| Compound | Symmetry | Case | Method | Surface energy [J m-2] |
|---|---|---|---|---|
| tetragonal LaRh4Sn6 | I-42m | (0 0 1) surface, 9.6 Å film | PET-OMat-S (machine-learned potential) | 0.93 |